| formula | system | functional | remark | result |
|---|---|---|---|---|
| adsorbed SiBr3CH3 on silicon-terminated MoSi2(10-11) (hexagonal polymorph) | - | optB88-vdW//rev-vdW-DF2 | the same calculation in rev-vdW-DF2 missed its lab check on binding energies | harmonic ΔG_ads at 200 °C, 10 Pa 0.63 eV; harmonic ΔG_ads at 300 °C, 10 Pa 0.88 eV; harmonic ΔG_ads at 400 °C, 10 Pa 1.14 eV |
| nitrogen substituted on the oxygen site at the 180° domain wall on (010) in ferroelectric Pca2_1 HfO2 | with the tetragonal pattern kept and the polar layers in register, at -1% biaxial strain across the polar axis, charge -1, defect at (0.25, 0.25, 0.25) of the non-polar parent's cell, 4-fold O site, one defect per 53 Å² of wall | LDA on r²SCAN+rVV10 geometries | not checked against measurements; uncorrected for its images' field, which can attract the wall | defect–domain-wall binding energy (positive = attractive) 0.012 eV; absolute value of the defect energy difference between the two domains 0.001 eV |
| H-passivated Si(001)-(2×1) with −3.0% biaxial in-plane strain | reaction Si3H8(g) + H* → SiH3* + Si2H6(g) (exchange with a surface group; the molecule's Si atom gives one of its own H atoms to the leaving group, and takes the surface's) at a surface Si atom, 2.22 nm² cell | HSE06-D3(BJ)//r²SCAN+rVV10 | not checked against measurements | adsorption energy of the reactant before it reacts (negative values mean binding) -0.62 eV; reaction energy from separated reactants to separated products -0.33 eV; E(adsorbed products) − E(separated reactants), before desorption -0.76 eV; desorption energy of the gaseous product 0.44 eV |
| methylated amorphous SiO2 (a model of SiOCH), with 2.8 Si-CH3 and 1.4 OH per nm² | reaction O-H* + Hf(MeCp)2Me2 → O-Hf(MeCp)2Me* + CH4 (Hf(MeCp)2Me2 = dimethylbis(methylcyclopentadienyl)hafnium), 1.45 nm² cell | r²SCAN+rVV10 | one patch of a glass that a learned potential made; the slab may have a lower form | d(Hf–O) of the new bond in the product 1.99 angstrom |